First-principles data

| crystal | symmetry | method | result |
|---|---|---|---|
| In3P2As | Cm | PBEsol | G_Hill 30.26 GPa; aggregate Young's modulus Y (VRH) 78.23 GPa; Poisson's ratio (Voigt–Reuss–Hill average) 0.292; calculated Vickers hardness (empirical relation) 4.570 GPa; isotropic aggregate V_P 4.512 km/s; transverse wave speed c_T in a polycrystalline solid 2.444 km/s |
| Ta5Al | No. 65 | vdW-DF-cx | electronic density of states near the Fermi level (within about 0.2 eV) 0.955 states/eV per atom |